{"formula": "NbSi", "sg": "P2₁3, cubic", "case": "(001) surface, t_film = 5.0 Å", "xc": "r²SCAN+rVV10", "work function [eV]": 3.9}
{"formula": "SnInSr₂", "sg": "Fm3̄m, cubic", "case": "(110) surface, t_film = 8.5 Å", "xc": "PBEsol", "work function [eV]": 3.3}
{"formula": "AlGa₂Ni₂", "sg": "P3̄m1, trigonal", "case": "(112̄0) surface, t_film = 4.0 Å", "xc": "HSE06", "work function [eV]": 4.7}
{"formula": "TiAuAl", "sg": "I4mm", "case": "(110) surface, 10.4 Å film", "xc": "MGGAC", "work function [eV]": 4.4}
{"formula": "TmCrO4", "sg": "I41/amd", "case": "(110) surface, 5.0 Å film", "xc": "r2SCAN", "remark": "doubtful", "work function [eV]": 5.5}
{"formula": "MoWNb₂", "sg": "Fm3̄m, cubic", "case": "(110) surface, t_film = 9.0 Å", "xc": "BEEF-vdW", "work function [eV]": 4.7}
{"formula": "Co₃Ru", "sg": "P3̄m1, trigonal", "case": "(101̄0) surface, t_film = 4.4 Å", "xc": "r2SCAN", "work function [eV]": 4.8}
{"formula": "PtSbSe", "sg": "Pmn21", "case": "(010) surface, 5.2 Å film", "xc": "BEEF-vdW", "work function [eV]": 4.3}
{"formula": "Zn₄Ni₂Y", "sg": "P4₂/mnm, tetragonal", "case": "(001) surface, t_film = 4.0 Å", "xc": "LDA", "work function [eV]": 4.0}
{"formula": "AuRh₂Zr₂", "sg": "P4/mbm, tetragonal", "case": "(100) surface, t_film = 3.7 Å", "xc": "HSE06", "work function [eV]": 3.9}
{"formula": "Ru₃Cr", "sg": "P6₃/mmc, hexagonal", "case": "(0001) surface, t_film = 8.4 Å", "xc": "r2SCAN", "work function [eV]": 4.7}
{"formula": "TaH2", "case": "(111) film, about 10 Å thick", "xc": "r2SCAN", "work function [eV]": 4.1}
{"formula": "CaC₁₂", "sg": "P6/mmm, hexagonal", "case": "2D form, 2 monolayers", "xc": "LDA", "work function [eV]": 3.9}
{"formula": "In₆Cu₇", "sg": "R3̄m, rhombohedral", "case": "(101̄1) surface, t_film = 4.4 Å", "xc": "PBEsol", "work function [eV]": 4.3}
{"formula": "NiPtF₂", "sg": "R3̄m, rhombohedral", "case": "(112̄0) surface, t_film = 7.0 Å", "xc": "r2SCAN", "work function [eV]": 4.5}
{"formula": "AlAuNb", "sg": "P6̄m2, hexagonal", "case": "(112̄0) surface, t_film = 8.7 Å", "xc": "r2SCAN", "remark": "doubtful: the smearing may have much effect on the result", "work function [eV]": 4.7}
{"formula": "IrSc₆As₂", "sg": "P6̄2m, hexagonal", "case": "(101̄0) surface, t_film = 12.6 Å", "xc": "HSE12s", "work function [eV]": 3.0}
{"formula": "Ga₂PdHf₆", "sg": "P6̄2m, hexagonal", "case": "(101̄0) surface, t_film = 13.5 Å", "xc": "HSE06", "work function [eV]": 4.1}
{"formula": "RuCrMo₂N₄", "sg": "P3̄m1, trigonal", "case": "(101̄0) surface, t_film = 9.7 Å", "xc": "PBEsol", "remark": "doubtful", "work function [eV]": 4.8}
{"formula": "Ni₂PdPt", "case": "slab cut parallel to the (112̄0) plane, ≈8 Å thick, Pd → Zn substitution at the outermost Pd sites", "xc": "optB88-vdW", "work function [eV]": 4.6}
{"formula": "Ni₅Fe₂", "sg": "C2/c, monoclinic", "case": "(110) surface, t_film = 8.0 Å", "xc": "HSE12s", "remark": "doubtful", "work function [eV]": 4.1}
{"formula": "TaMgGe", "sg": "P4/nmm, tetragonal", "case": "(100) surface, t_film = 11.9 Å", "xc": "LDA", "work function [eV]": 4.4}
{"formula": "BaPtPdIn2", "sg": "P4/nmm", "case": "(100) surface, 9.5 Å film", "xc": "HSE06", "remark": "doubtful: the cells may differ in a second way, such as a distortion that only some of them made, so their differences needn't come from the stated change", "work function [eV]": 3.3}
{"formula": "Al₂Y₆C", "case": "slab cut parallel to the (111) plane, approximately 11 Å thick, indexed in the unit cell of the ordered structure", "xc": "optPBE-vdW", "work function [eV]": 3.7}
{"formula": "Cd₂SrGe₂", "sg": "I4/mmm, tetragonal", "case": "(100) surface, t_film = 8.9 Å", "xc": "rev-vdW-DF2", "work function [eV]": 3.6}
{"formula": "Ag₄Au", "case": "slab cut parallel to the (001) plane, roughly 10 Å in thickness, a {100} face of the cubic parent, outermost silver substituted with palladium", "xc": "mBEEF", "work function [eV]": 5.1}
{"formula": "MoTa", "sg": "Pmmm, orthorhombic", "case": "(110) surface, t_film = 11.7 Å", "xc": "BEEF-vdW", "work function [eV]": 4.2}
{"formula": "W₅V₂", "sg": "C2/m, monoclinic", "case": "(001) surface, t_film = 20.6 Å", "xc": "HSE06", "work function [eV]": 3.9}
{"formula": "PdCa₃Ba", "sg": "I4mm, tetragonal", "case": "(100) surface, t_film = 11.4 Å", "xc": "PBEsol", "work function [eV]": 2.6}
{"formula": "Rh₂Mo", "sg": "Pnma, orthorhombic", "case": "(001) surface, t_film = 4.1 Å", "xc": "HSE06", "work function [eV]": 4.0}
{"formula": "Zn₃PdRh₂", "sg": "P4/mmm, tetragonal", "case": "(101) surface, t_film = 11.3 Å", "xc": "r2SCAN", "work function [eV]": 4.3}
{"formula": "BaSbAs", "sg": "P2₁/m, monoclinic", "case": "(010) surface, t_film = 8.5 Å", "xc": "r2SCAN", "work function [eV]": 3.4}